DFT results

With r2SCAN + spin-orbit coupling, we obtain for electron carriers in La₃BiO₃ (C2/m) (remark: The undoped crystal's own electrons and holes change the coefficient by 10 μV/K or more up to 10¹⁸ per cm³ at 600 K and up to 10²⁰ at 900 K, and the second set's often at heavier doping and lower temperature too. Those values, of which some even have their sign reversed, hang on the gap, and on giving electrons and holes the same relaxation time. r2SCAN usually makes a gap too narrow. HSE06 gives these bands a gap of 0.89 eV) an absolute Seebeck coefficient S(T = 900 K) at doping level N = 1e+18 cm⁻³ of 354 uV/K, an absolute Seebeck coefficient S(T = 900 K) at doping level N = 1e+19 cm⁻³ of 96 uV/K, an absolute Seebeck coefficient S(T = 900 K) at doping level N = 1e+20 cm⁻³ of -364 uV/K and an absolute Seebeck coefficient S(T = 900 K) at doping level N = 1e+21 cm⁻³ of -197 uV/K.